{"formula": "amorphous InGaZnO4 with a low mass density of 5.24 g cm⁻³", "case": "O atom (neighbours Ga at 1.81 Å (which has 4 O), Zn at 1.87 Å (3 O), Zn at 1.98 Å (4 O)), no defects, quench #6, broadening = 1 eV, energy calibrated to expt. ZnO peak", "xc": "r²SCAN with half a core hole", "remark": "such values missed their lab check; a learned potential made the glass", "rising-edge energy at 0.25 Mb in the O K-edge absorption spectrum [eV]": 532.28, "centroid energy of the O K-edge absorption spectrum between 528 and 548 eV [eV]": 538.90, "O K-edge absorption peak energy (single peak) [eV]": 536.2}
{"formula": "amorphous Si3N4 with 4.3 × 10¹⁴ F/cm² and 4.3 × 10¹⁴ NH/cm²", "case": "etch step (*N)SiF3 + CH3F(g) → *N(CH3) + SiF4(g) (CH3F breaking the last Si-N back bond; once the site has reacted with 2 HF), four-coordinate Si site, Si-F = 1.57/1.58/1.58 Å and Si-N = 1.67 Å in the initial state, 1.67 Å bond dissociates, 1.16 nm² periodic cell", "xc": "transition-state theory on HSE06-D3(BJ)//r²SCAN+rVV10", "remark": "r2SCAN+rVV10 missed its lab check on barriers; its edge-sharing tetrahedra may be unusually reactive; one patch of a glass that a learned potential made; one site of one small amorphous model; the surface is metastable, as it has a lower form", "log10(r/s⁻¹) for barrier crossing per vacant site from the gas at 1 Torr and 25 °C": -42.6, "log10(r/s⁻¹) for barrier crossing per vacant site from the gas at 1 Torr and 250 °C": -23.8, "log10(r/s⁻¹) for barrier crossing per vacant site from the gas at 1 Torr and 600 °C": -13.5, "log base 10 of the per-second reaction rate constant of the adsorbed species at 25 °C": -38.6, "log base 10 of the per-second reaction rate constant of the adsorbed species at 250 °C": -17.5, "log base 10 of the per-second reaction rate constant of the adsorbed species at 600 °C": -6.2}